Simulation summary

Formula & Functional & Calculated VBM–CBM gap [eV] & experimental value \\
\hline
CuAu-ordered CuInS2 & DFT-HSE06 & 1.21 & CuInS2 (chalcopyrite, I-42d): band gap 1.53 eV (300 K) \\